crystal; space group; case; theory; surface formation energy [J/m²]
Y₄PdZn₂Al (101̄0); R3̄m; film 5.7 angstroms in thickness; r2SCAN meta-GGA; 1.25